crystal, space group, theory, remark, Pugh's ratio B/G, longitudinal wave speed cL [km s⁻¹], shear sound velocity [km s⁻¹], mean sound velocity vm [km s⁻¹], T_Debye [K], "κph,min [W/(m·K)]"
CaNi4Zn, P-6m2, r2SCAN, "metallic, and in good metals electrons carry most of the heat", 2.01, 5.55, 3.04, 3.39, 419, 1.1
GaIrNiTa, I-4m2, r2SCAN, "metallic, and in good metals electrons carry most of the heat", 3.05, 4.80, 2.29, 2.58, 317, 0.89